DFT results

Q: What does r²SCAN give for ScHfGe4 (Amm2)?
A: The ⟨q$_{Bader}$⟩(Sc) is 1.50 e, the ⟨q$_{Bader}$⟩(Hf) is 1.52 e and the ⟨q$_{Bader}$⟩(Ge) is -0.76 e.

Task: estimate the r²SCAN result for TaV3Mo6 (P-1).
Answer: ⟨q$_{Bader}$⟩(Ta) 0.27 e, ⟨q$_{Bader}$⟩(V) 0.58 e and ⟨q$_{Bader}$⟩(Mo) -0.33 e

Task: estimate the r²SCAN result for cubic MgSnZn$_4$ (F$\bar{4}$3m, #216).
Answer: ⟨q$_{Bader}$⟩(Mg) 1.55 e, ⟨q$_{Bader}$⟩(Zn) -0.31 e and ⟨q$_{Bader}$⟩(Sn) -0.30 e

Q: What does r²SCAN give for orthorhombic As$_3$Be$_3$La (Pnma, #62)?
A: The ⟨q$_{Bader}$⟩(La) is 1.68 e, the ⟨q$_{Bader}$⟩(Be) is 1.56 e and the ⟨q$_{Bader}$⟩(As) is -2.12 e.

Task: estimate the r²SCAN result for Ti2TaAu (P4/mmm).
Answer: ⟨q$_{Bader}$⟩(Ti) 1.11 e, ⟨q$_{Bader}$⟩(Ta) -0.72 e and ⟨q$_{Bader}$⟩(Au) -1.50 e

Task: estimate the r²SCAN result for tetragonal PS$_4$Sm (I4$_1$/acd, #142).
Answer: ⟨q$_{Bader}$⟩(Sm) 2.01 e, ⟨q$_{Bader}$⟩(P) 1.66 e and ⟨q$_{Bader}$⟩(S) -0.92 e

Task: estimate the r²SCAN result for monoclinic Ca$_3$Ga$_4$Rh$_2$ (C2/m, #12).
Answer: ⟨q$_{Bader}$⟩(Ca) 1.37 e, ⟨q$_{Bader}$⟩(Rh) -1.38 e and ⟨q$_{Bader}$⟩(Ga) -0.34 e

Task: estimate the r²SCAN+rVV10 result for Tl5GaCl6 (C2/m).
Answer: ⟨q$_{Bader}$⟩(Tl) 0.73 e, ⟨q$_{Bader}$⟩(Ga) 0.74 e and ⟨q$_{Bader}$⟩(Cl) -0.73 e

Task: estimate the r²SCAN result for monoclinic AgBa$_5$Ir (C2/c, #15).
Answer: ⟨q$_{Bader}$⟩(Ba) 0.76 e, ⟨q$_{Bader}$⟩(Ir) -2.22 e and ⟨q$_{Bader}$⟩(Ag) -1.60 e

Q: What does r²SCAN+rVV10 give for LiBH4·H2O (P21/c)?
A: The ⟨q$_{Bader}$⟩(Li) is 0.90 e, the ⟨q$_{Bader}$⟩(H) is -0.23 e, the ⟨q$_{Bader}$⟩(B) is 1.75 e and the ⟨q$_{Bader}$⟩(O) is -1.29 e.

Q: What does r²SCAN give for Zr3Nb2Ga3 (P63/mcm)?
A: The ⟨q$_{Bader}$⟩(Zr) is 1.15 e, the ⟨q$_{Bader}$⟩(Nb) is 0.49 e and the ⟨q$_{Bader}$⟩(Ga) is -1.48 e.

Q: What does r²SCAN give for tetragonal AsLaOZr (P4/nmm, #129)?
A: The ⟨q$_{Bader}$⟩(La) is 2.00 e, the ⟨q$_{Bader}$⟩(Zr) is 1.09 e, the ⟨q$_{Bader}$⟩(As) is -1.72 e and the ⟨q$_{Bader}$⟩(O) is -1.36 e.

Task: estimate the r²SCAN+rVV10 result for Tl5PaTe5 (C2/m).
Answer: ⟨q$_{Bader}$⟩(Tl) 0.43 e, ⟨q$_{Bader}$⟩(Pa) 1.87 e and ⟨q$_{Bader}$⟩(Te) -0.81 e

Q: What does r²SCAN give for IrPt5 (C2/m)?
A: The ⟨q$_{Bader}$⟩(Ir) is 0.16 e and the ⟨q$_{Bader}$⟩(Pt) is -0.03 e.

Q: What does r²SCAN give for monoclinic As$_2$O$_8$SrTi (C2/m, #12)?
A: The ⟨q$_{Bader}$⟩(Sr) is 1.72 e, the ⟨q$_{Bader}$⟩(Ti) is 2.43 e, the ⟨q$_{Bader}$⟩(As) is 2.86 e and the ⟨q$_{Bader}$⟩(O) is -1.23 e.

Q: What does r²SCAN+rVV10 give for C10H16N4O2 (P-1)?
A: The ⟨q$_{Bader}$⟩(C) is 0.69 e, the ⟨q$_{Bader}$⟩(H) is 0.04 e, the ⟨q$_{Bader}$⟩(O) is -1.16 e and the ⟨q$_{Bader}$⟩(N) is -1.28 e.